formula	case	method	remark	ΔE_B(In 1s, initial state) with respect to the pristine-film In average [eV]	initial-state indium 1s core-electron binding energy minus that of the same atom without the defect [eV]
amorphous InGaZnO4 with a low mass density of 5.53 g cm⁻³	In atom (bonded to 5 O and 1 H; to 6 O without the defect; 1.92 Å from the defect) at an O vacancy holding two H (charge 0; as two H on metals; the missing O was bonded to 2 In and 1 Zn; nearest metals In at 2.0 Å, Zn at 2.1 Å, In at 2.1 Å, Zn at 3.6 Å and Zn at 3.6 Å)	DFT (r2SCAN)	not checked against measurements; a learned potential made the glass; with the core hole its sign may differ	0.47	0.67